Formula  Case  Theory  Remark  Co-adsorption energy of both molecules before reaction (negative if bound) [eV]  Reaction energy (from the separated reactants to the separated products) [eV]  Reaction energy (from the separated reactants to the separated products, at the best site found) [eV]  Reaction energy (from the separated reactants to the adsorbed products, before desorption) [eV]  Desorption energy of both gaseous products [eV]
α-cristobalite SiO2(101) with 4.9 single Si-OH groups per nm²  reaction O-H* + SiMe3(OMe) + NH3 → O-SiMe3* + MeOH + NH3 (first ligand exchange), 1.63 nm² cell  rev-vdW-DF2//r2SCAN+rVV10  not checked against measurements  -1.46  -0.29  -0.42  -1.30  1.01